DFT results

Formula & System & Functional & Remark & Shortest bond from adsorbate O to surface Ru [Å] & Shortest bond from adsorbate C to surface Ru [Å] & Longest O-C bond length within the adsorbate [Å] & C-H bond length within the adsorbate [Å] & O-H bond length within the adsorbate [Å] \\
\hline
HCOOH adsorbed on Ru(10$\bar{1}$5) precovered with 1.2 dmbd per nm² & 1.69 nm² cell, dmbd: 2,3-dimethylbutadiene & rev-vdW-DF2 & an adsorbed state may be short-lived & 2.03 & 2.15 & 1.44 & 1.10 & 0.98 \\